Computed values

Within r2SCAN+rVV10, tricarbonyl(1,3-cyclohexadiene)ruthenium adsorbed on bare TiN(100) (coverage 0.86 per nm², intact) is found to have a min. d(O–Ti), adsorbate O to surface Ti of 2.13 Å, a min. d(C–Ti), adsorbate C to surface Ti of 2.15 Å, a largest change in Ru-C bond length on adsorption of 0.127 Å and a largest change in C-O bond length on adsorption of 0.085 Å.